Computed values

## (110)-oriented tetragonal ordered W₀.₂₅Mo₀.₇₅ surface (P4/mmm, #123), 8.9 Å slab
PET-OMat-S (machine-learned potential) results
γ_surf: 2.9 J/m^2